Computed values

PBE gives a (010) slab of WVO4 [Cmmm] (13.7 Å film) a WF of 5.10 eV.
PBEsol predicts that a (001) slab of rock salt titanium(III) nitride (14.9 Å film) has a WF of 3.01 eV. Experimentally, TiN (Fm-3m) has a work function of 4.7 eV.
LDA predicts that a free-standing 2D crystal of ScVTe10 [Amm2] (2 layers) (remark: doubtful) has a WF of 4.78 eV.
LDA gives a free-standing 2D crystal of TiS2 (titanium disulphide) [P-3m1] (5 layers) a WF of 6.06 eV.
PBE gives a (100) slab of MgW [Cmmm] (8.4 Å film) a WF of 3.60 eV.
LDA gives a free-standing 2D crystal of RhAsI [P3m1] (3 layers) (remark: doubtful) a WF of 4.69 eV.
HSE06 gives an As-for-Te substitution (As(Te)) (next to 2 Bi and 4 Sb) in a sheet of BiSbTe3 (8.33% As) a WF of 5.34 eV.
PBEsol predicts that a (110) slab of B2 CoFe [Pm-3m] (7.9 Å film) has a WF of 5.01 eV.
PBE predicts that a (110) slab of ordered W0.5Mo0.5Si2 [C2/m] (11.9 Å film) has a WF of 5.00 eV.
PBEsol gives a (100) slab of ordered Ta0.5Nb0.5P [Imm2] (5.0 Å film) a WF of 4.42 eV.
r2SCAN predicts that a (110) slab of gamma''-iron mononitride (9.0 Å film) (remark: doubtful) has a WF of 5.09 eV.
PBEsol gives a (10-10) slab of anti-CdI2-type disilver monofluoride (12.7 Å film) a WF of 5.20 eV.